Formula & Space group & Case & Method & Remark & Axial hyperfine parameter b of copper-63 (A∥ = a$_{iso}$ + 2b) [MHz] \\
\hline
monoclinic HfO2 & P21/c & Sn on Hf's site next to interstitial Cu, charge +2, spin 1/2, about C1 symmetry, nucleus: Cu with 4 O at 1.90 to 1.93 Å, 1 Sn at 2.53 Å and 1 Hf at 2.56 Å, part of the defect and with the most spin & r²SCAN on HSE06 geometries & transition-metal guests' couplings missed their lab check; the orbital term is left out, and may be large & -228 \\